Simulation summary

r2SCAN predicts that the (21-1) surface of Ti5N2 in C2/c has a work function Φ of 3.21 eV.

r2SCAN predicts that the (31-2) surface of LaAc4Pt4 in C2/m has a work function Φ of 2.93 eV.

r2SCAN+rVV10 predicts that the (111) face of RuGa3 in P42/mnm, no. 136 has a work function Φ of 4.42 eV.

r2SCAN predicts that the (11-23) surface of CaSmGa in P63/mmc has a work function Φ of 2.87 eV.

r2SCAN predicts that the (11-20) face of platinum cobalt oxide (CoPtO2) in R-3m, no. 166 (nonmagnetic calculation) has a work function Φ of 4.58 eV.

r2SCAN predicts that the (103) surface of ScTi2Co3 in P4/mmm has a work function Φ of 4.06 eV.

r2SCAN predicts that the (001) surface of Mg6Ni in P-1 (no spin) has a work function Φ of 3.66 eV.

r2SCAN predicts that the (110) surface of WNi2 in Immm (no spin) has a work function Φ of 5.08 eV.

RPBE gives the (110) face of Co9Ge4B2 in I-42m, no. 121 a work function Φ of 4.59 eV.

r2SCAN+rVV10 gives the (0001) face of Hf2CS MAX phase in P63/mmc, no. 194 a work function Φ of 5.25 eV.

r2SCAN gives the (109) surface of Ti2Ta3Mo4 in I4/mmm a work function Φ of 4.65 eV.

r2SCAN gives the (101) face of ErPd2Ge in Pnma, no. 62 a work function Φ of 3.33 eV.

r2SCAN gives the (210) surface of MoNiP in Pnma (no spin) a work function Φ of 4.76 eV.

r2SCAN gives the (111) face of Sc5Rh2In4 in Pbam, no. 55 a work function Φ of 3.59 eV.

r2SCAN+rVV10 predicts that the (111) face of ZrTi2Ge in P42/n, no. 86 has a work function Φ of 3.68 eV.

r2SCAN predicts that the (11-20) face of Fe6AlGe in R-3m, no. 166 has a work function Φ of 4.75 eV.